Q: What does r2SCAN+rVV10 give for triclinic C₄₀H₂₈N₂NiO₆ [P-1, #2]?
A: The ΔE_f is -0.12 eV/atom.

Task: estimate the r2SCAN meta-GGA result for orthorhombic Ba₂O₃Sr [Fddd, #70].
Answer: ΔE_f -2.81 eV/atom